[DFT-HSE06] Cu4MnTe3Se (space group Cm): maximum local spin moment = 4.221 Bohr magnetons
[DFT-r2SCAN] Ba2FeGe2O7 (space group P-421m): maximum local spin moment = 3.445 Bohr magnetons
[rVV10] MoI3 (space group Pmmn, no. 59): maximum local spin moment = 1.829 Bohr magnetons
[r2SCAN+rVV10] LiFeO3 (space group P1, no. 1) (remark: not the ground state): maximum local spin moment = 2.346 Bohr magnetons
[r2SCAN+D3(BJ)-ATM] Cs2VF4 (space group I4/mmm), (100) surface, 10.6 Å film (remark: not the ground state): maximum local spin moment = 2.436 Bohr magnetons
[DFT-HSE06] Ta2MoO6 (space group C2/m, no. 12): maximum local spin moment = 2.166 Bohr magnetons
[vdW-DF-cx] B20 CoSi, gold-on-silicon substitution, 1 in 16: maximum local spin moment = 0.098 Bohr magnetons
[DFT-r2SCAN] HfGeO4 (space group I41/a), Ru substituting for Hf, 25% Ru (remark: doubtful: differences from other cells or methods may come from unequal k-meshes, smearings or other settings): maximum local spin moment = 1.345 Bohr magnetons